First-principles data

- Cs2BiTe3 (Cmcm, #63): r2SCAN+rVV10 density of states at the Fermi energy including spin-orbit interaction 0.13 per eV per atom
- CaLa2Au3 (P4/mmm, #123): r²SCAN density of states at the Fermi energy including spin-orbit interaction 0.66 per eV per atom